Simulation summary

At the r²SCAN level, Zn3TeSe2 (I2_12_12_1, No. 24) shows a volume of 22.3 Å³ per atom. At the revTPSS level, CaPbTeS (P4/mmm, No. 123) shows a volume of 29.6 Å³ per atom. According to PET-OMat-S (machine-learned potential), Ca10LiIn (P-1, No. 2) has a volume of 38.3 Å³ per atom. According to PET-OMat-S (machine-learned potential), Ba2IrAu (R3m, No. 160) has a volume of 38.7 Å³ per atom. At the GGA-PBEsol level, HgAl2Ga2Sb4Te (Pm, No. 6) shows a volume of 29.9 Å³ per atom. According to r²SCAN, Mg2LaPt (Cmcm, No. 63) has a volume of 23.5 Å³ per atom. At the GGA-PBEsol level, Zr12In2BiSb (Fm-3) shows a volume of 21.8 Å³ per atom. According to GGA-PBEsol, Ba8Ag2AsP (C2/m, No. 12) has a volume of 48.8 Å³ per atom. According to PET-OMAD-S (machine-learned potential), TiNb3Ga2 (Cmmm) has a volume of 16.3 Å³ per atom. According to PET-OMAD-S (machine-learned potential), HfPtPd2 (P4/mmm, No. 123) has a volume of 15.6 Å³ per atom. According to GGA-PBEsol, YScRuAg (P4mm, No. 99) has a volume of 19.3 Å³ per atom. According to GGA-PBEsol, YRhGe (Pnma, No. 62) has a volume of 18.2 Å³ per atom. At the GGA-PBEsol level, LaFe2PN (Cmcm) shows a volume of 13.1 Å³ per atom. According to r²SCAN, Ca2Pd2Au3 (C2/m, No. 12) has a volume of 20.2 Å³ per atom. At the PET-OMat-S (machine-learned potential) level, Ni2AgSn4 (R-3m) shows a volume of 20.5 Å³ per atom. According to r²SCAN, Zr6RuPt2Si6 (Immm, No. 71) has a volume of 16.9 Å³ per atom. According to GGA-PBEsol, Ag5Cu (Amm2, No. 38) has a volume of 15.9 Å³ per atom. According to HSE, Ir8Cu2Al5Ga (Amm2, No. 38) has a volume of 13.2 Å³ per atom. At the GGA-PBEsol level, Cu2CdSiO4 (Pmn2_1, No. 31) shows a volume of 11.8 Å³ per atom. According to r²SCAN, HfZr7N8O4 (Imm2) has a volume of 17.7 Å³ per atom. At the r²SCAN level, Co3NiAl3 (R3m, No. 160) (remark: doubtful) shows a volume of 12.3 Å³ per atom. At the Stillinger-Weber (force field) level, CdZn4SeTe4 (R3m, No. 160) shows a volume of 28.2 Å³ per atom. According to GGA-PBEsol, Zr2VCN2 (Imm2, No. 44) has a volume of 11.1 Å³ per atom. At the GGA-PBEsol level, RuWNiCuAl4 (Fmm2, No. 42) shows a volume of 13.3 Å³ per atom.